formula & space group & system & theory & remark & calculated band gap [eV] \\
\hline
NaAuSc2O4 (sodium gold scandium oxide) & P-3m1 & - & HSE06 hybrid DFT & - & 3.1 \\
RbSbB2O6 & Pmn21 & - & r2SCAN meta-GGA & - & 3.7 \\
CaWP2 (calcium tungsten phosphide) & P63/mmc & - & HSE06 hybrid DFT & - & 0.0 \\
AgInTe & Pnma & - & HSE06 with spin-orbit coupling & - & 0.1 \\
LiTbTe2 (lithium terbium telluride) & I41/amd & - & HSE06 hybrid DFT & 4f levels left out & 1.5 \\
NaAl5Ti2O12 (sodium aluminum titanium oxide) & Pbam & - & r2SCAN meta-GGA & - & 3.2 \\
Hg2AsCl & P2/m & start: r²SCAN & GW (G0W0@r2SCAN) & - & 0.8 \\
LiY3SiSe6S & P63 & - & HSE06 hybrid DFT & - & 2.8 \\